- F-terminated bixbyite In2O3(111) (3.4 F nm⁻²), reaction In* + 3 F* + 3 Sn(acac)2(g) → In vacancy + In(acac)3(g) + 3 SnF(acac)(g) at a top In atom (originally bonded to 3 O and 3 F), simulation cell with a 1.78 nm² cross-section parallel to the surface: HSE06-D3(BJ)//r2SCAN+rVV10 (remark: r2SCAN+rVV10 missed its lab check on which materials etch) ΔE_rxn per atom removed (overall reaction) 3.88 eV